We ran DFT-r2SCAN on WPd8 (I4/mmm) and found that its density of electronic states g(E) within roughly 0.4 eV on either side of the Fermi level is 0.755 states/eV per atom.
We ran r2SCAN+rVV10 on a (100)-oriented surface of As<sub>2</sub>CoCr (Pmn2<sub>1</sub>, No. 31) (film 5.2 angstroms in thickness) and found that its density of electronic states g(E) within roughly 0.4 eV on either side of the Fermi level is 0.503 states/eV per atom, its DOS spin polarization near E<sub>F</sub> is 15.48 % and its maximum site-projected spin moment is 3.317 μ_B.
When a neutral V vacancy in TaNb2VN4 (P-6m2) (32-atom cell) is calculated with r2SCAN+rVV10, the density of electronic states g(E) within roughly 0.4 eV on either side of the Fermi level is 0.290 states/eV per atom, the DOS spin polarization near E<sub>F</sub> is 34.42 %, the net spin magnetization integrated over the cell is 1.551 μ_B and the maximum site-projected spin moment is 0.538 μ_B.
When GeP<sub>3</sub>S<sub>4</sub>Y<sub>8</sub> (R-3m, No. 166) is calculated with DFT-r2SCAN (remark: doubtful), the density of electronic states g(E) within roughly 0.4 eV on either side of the Fermi level is 0.253 states/eV per atom.
When CoFe<sub>7</sub>Mn<sub>2</sub> (P1, No. 1) is calculated with DFT-PBEsol, the density of electronic states g(E) within roughly 0.4 eV on either side of the Fermi level is 1.118 states/eV per atom, the DOS spin polarization near E<sub>F</sub> is 26.46 %, the maximum site-projected spin moment is 2.300 μ_B and the E<sub>mix</sub> (ref. MnFe<sub>4</sub> and MnCo<sub>4</sub>, both C2/m) is -4.633 meV atom⁻¹.
When O substituting for N (site 2 of 7) in Hf2Zr2Ti3N7 (R3m) (4.76% O) is calculated with rev-vdW-DF2, the density of electronic states g(E) within roughly 0.4 eV on either side of the Fermi level is 0.382 states/eV per atom.
When neutral H in an interstitial position in CuS<sub>4</sub>SbSn (Imma, No. 74) (28-atom supercell) is calculated with DFT-PBEsol, the density of electronic states g(E) within roughly 0.4 eV on either side of the Fermi level is 0.220 states/eV per atom.
When Tl substituting for In in FeInPd<sub>6</sub> (P4/mmm, No. 123) (substituted fraction x = 1/4) is calculated with DFT-r2SCAN, the density of electronic states g(E) within roughly 0.4 eV on either side of the Fermi level is 0.651 states/eV per atom, the DOS spin polarization near E<sub>F</sub> is -17.70 %, the net spin magnetization integrated over the cell is 18.54 μ_B and the maximum site-projected spin moment is 3.608 μ_B.